Formula; Space group; System; Functional; Remark; Theoretical band gap [eV]
Ta3MoO6; R3; -; LDA (VWN); -; 0.00
Hg4TeSeS2; Cm; in the unit cell of Cd4TeSeS2; GGA-PBEsol; -; 0.00
MnIr2Au; Pmm2; -; GGA-PBE; not the ground state; 0.00
PbGeMoO6; P312; -; GGA-PBE; -; 0.70